formula & functional & remark & 0 K thermochemical threshold energy [eV] \\
\hline
gas-phase dissociative ionization e⁻ + GaMeF2 → GaMeF + F⁺ + 2 e⁻ & B2GP-PLYP-D3(BJ)//ωB97X-D3(BJ) & not checked against measurements & 22.87 \\